Calculated properties

crystal  system  theory  remark  total cross section for ionization by electron impact at 15 eV [Å²]  total cross section for ionization by electron impact at 20 eV [Å²]  total cross section for ionization by electron impact at 30 eV [Å²]  total cross section for ionization by electron impact at 50 eV [Å²]  total cross section for ionization by electron impact at 70 eV [Å²]  total cross section for ionization by electron impact at 100 eV [Å²]
gaseous SbOF3  name: trifluorooxoantimony  binary-encounter-Bethe (BEB) theory on Hartree-Fock orbitals with an ωB97M-V threshold  not checked against measurements  0.336  1.10  3.30  5.71  6.73  7.16
gaseous Mo(CF3)F5  name: pentafluoro(trifluoromethyl)molybdenum  binary-encounter-Bethe (BEB) theory on Hartree-Fock orbitals with an ωB97M-V threshold  not checked against measurements; Hartree-Fock's electronic state may differ from DFT's  0.145  0.589  3.82  8.10  10.2  11.4
gaseous BOCl  name: chlorooxoboron  binary-encounter-Bethe (BEB) theory on Hartree-Fock orbitals with an ωB97M-V threshold  not checked against measurements  0.293  1.40  3.29  5.01  5.51  5.52
gaseous CF2ClCF2Cl  name: 1,2-dichlorotetrafluoroethane  binary-encounter-Bethe (BEB) theory on Hartree-Fock orbitals with an ωB97M-V threshold  not checked against measurements  0.442  2.10  5.65  9.61  11.1  11.6
gaseous TaF4(OH)  name: tetrafluoro(hydroxo)tantalum  binary-encounter-Bethe (BEB) theory on Hartree-Fock orbitals with an ωB97M-V threshold  not checked against measurements; Hartree-Fock's electronic state may differ from DFT's  0.0531  0.669  3.27  6.21  7.59  8.33
gaseous TiF(OH)3  name: fluorotrihydroxotitanium  binary-encounter-Bethe (BEB) theory on Hartree-Fock orbitals with an ωB97M-V threshold  not checked against measurements; Hartree-Fock's electronic state may differ from DFT's  0.252  1.66  4.48  7.31  8.45  8.91
gaseous TaF5(CO)  name: carbonylpentafluorotantalum  binary-encounter-Bethe (BEB) theory on Hartree-Fock orbitals with an ωB97M-V threshold  not checked against measurements; its ionization threshold is unsure; Hartree-Fock's electronic state may differ from DFT's  0.0366  0.645  3.75  7.37  9.07  10.0
gaseous BH2(CF3)  name: (trifluoromethyl)borane  binary-encounter-Bethe (BEB) theory on Hartree-Fock orbitals with an ωB97M-V threshold  not checked against measurements  0.123  0.831  2.86  5.16  6.10  6.49
gaseous POF  name: fluorooxophosphorus  binary-encounter-Bethe (BEB) theory on Hartree-Fock orbitals with an ωB97M-V threshold  not checked against measurements  0.227  0.975  2.51  4.06  4.63  4.80
gaseous BeCl2  name: beryllium dichloride  binary-encounter-Bethe (BEB) theory on Hartree-Fock orbitals with an ωB97M-V threshold  not checked against measurements  0.802  2.90  5.49  7.50  7.81  7.46
gaseous CoOF2  name: difluorooxocobalt  binary-encounter-Bethe (BEB) theory on Hartree-Fock orbitals with an ωB97M-V threshold  not checked against measurements; its ionization threshold is unsure; Hartree-Fock's electronic state may differ from DFT's  0.0559  0.579  2.19  4.11  5.00  5.50
gaseous BO  name: boron monoxide  binary-encounter-Bethe (BEB) theory on Hartree-Fock orbitals with an ωB97M-V threshold  not checked against measurements  0.140  0.788  1.80  2.70  2.98  3.01
gaseous BF(OH)2  name: fluorodihydroxyborane  binary-encounter-Bethe (BEB) theory on Hartree-Fock orbitals with an ωB97M-V threshold  not checked against measurements  0.117  0.791  2.57  4.52  5.32  5.65
gaseous GaF3(NCMe)  name: (acetonitrile)trifluorogallium  binary-encounter-Bethe (BEB) theory on Hartree-Fock orbitals with an ωB97M-V threshold  not checked against measurements; its ionization threshold is unsure  0.226  1.69  5.07  8.73  10.2  10.8
gaseous SnF3Cl  name: chlorotrifluorotin  binary-encounter-Bethe (BEB) theory on Hartree-Fock orbitals with an ωB97M-V threshold  not checked against measurements  0.271  1.45  4.15  6.85  7.83  8.13
gaseous AuF3  name: gold trifluoride  binary-encounter-Bethe (BEB) theory on Hartree-Fock orbitals with an ωB97M-V threshold  not checked against measurements; Hartree-Fock's electronic state may differ from DFT's  0.152  0.934  3.28  5.84  6.93  7.45
gaseous C5F12  name: perfluoropentane  binary-encounter-Bethe (BEB) theory on Hartree-Fock orbitals with an ωB97M-V threshold  not checked against measurements; its ionization threshold is unsure  0.105  0.621  4.99  11.4  14.7  16.5
gaseous BMeF2  name: difluoro(methyl)borane  binary-encounter-Bethe (BEB) theory on Hartree-Fock orbitals with an ωB97M-V threshold  not checked against measurements  0.110  0.927  2.90  4.97  5.73  5.98
gaseous BO(OH)  name: hydroxooxoboron  binary-encounter-Bethe (BEB) theory on Hartree-Fock orbitals with an ωB97M-V threshold  not checked against measurements  0.221  0.928  2.34  3.78  4.31  4.47
gaseous CF3CHFCF3  name: 1,1,1,2,3,3,3-heptafluoropropane  binary-encounter-Bethe (BEB) theory on Hartree-Fock orbitals with an ωB97M-V threshold  not checked against measurements; its ionization threshold is unsure  0.0547  0.500  3.35  7.36  9.30  10.4
gaseous ZrFCl3  name: trichlorofluorozirconium  binary-encounter-Bethe (BEB) theory on Hartree-Fock orbitals with an ωB97M-V threshold  not checked against measurements; Hartree-Fock's electronic state may differ from DFT's  0.845  3.94  8.21  11.9  12.8  12.6
gaseous ZrF3(OH)  name: trifluoro(hydroxo)zirconium  binary-encounter-Bethe (BEB) theory on Hartree-Fock orbitals with an ωB97M-V threshold  not checked against measurements; Hartree-Fock's electronic state may differ from DFT's  0.210  1.12  3.54  6.12  7.31  7.89
gaseous SO2Cl2  name: sulfuryl chloride  binary-encounter-Bethe (BEB) theory on Hartree-Fock orbitals with an ωB97M-V threshold  not checked against measurements  0.520  2.42  5.79  9.03  10.1  10.1
gaseous IrOF4  name: tetrafluorooxoiridium  binary-encounter-Bethe (BEB) theory on Hartree-Fock orbitals with an ωB97M-V threshold  not checked against measurements; its ionization threshold is unsure; Hartree-Fock's electronic state may differ from DFT's  0.0625  0.672  3.20  6.28  7.69  8.47